DFT results

With r2SCAN, we obtain for Li<sub>3</sub>Cu<sub>3</sub>V<sub>2</sub>O<sub>8</sub> (space group C2/c, monoclinic) a V/N of 11.2 Å^3/atom.

With PBE, we obtain for Cs<sub>4</sub>TlIBr<sub>4</sub> (space group C2/m, monoclinic) a V/N of 49.8 Å^3/atom.

Calculations on CsPdPb<sub>4</sub> (space group I4/mcm, tetragonal) with r2SCAN yield a V/N of 35.9 Å^3/atom.

Calculations on KCrTiF6 (space group P4mm) with r2SCAN+U yield a V/N of 15.3 Å^3/atom.

With r2SCAN, we obtain for RbLuV2O7 (space group R3) a V/N of 18.0 Å^3/atom.

With r2SCAN, we obtain for RuOBr2 (space group Immm) a V/N of 21.8 Å^3/atom.

Calculations on Rb<sub>2</sub>FeTe<sub>2</sub> (space group Ibam, orthorhombic) with r2SCAN yield a V/N of 38.5 Å^3/atom.

With r2SCAN+U, we obtain for MoB2O6 (space group Pmn21) a V/N of 12.3 Å^3/atom.

With r2SCAN, we obtain for CaFeN (space group P4<sub>2</sub>/mmc, tetragonal) a V/N of 15.6 Å^3/atom.

Calculations on ScMnBe (space group P4<sub>1</sub>22, tetragonal) with r2SCAN yield a V/N of 15.0 Å^3/atom.

With HSEsol, we obtain for Rb<sub>2</sub>LaBr<sub>5</sub> (space group Pnma, orthorhombic) a V/N of 34.4 Å^3/atom.

With r2SCAN, we obtain for LiMgMn2S4 (space group Pmn21) a V/N of 21.1 Å^3/atom.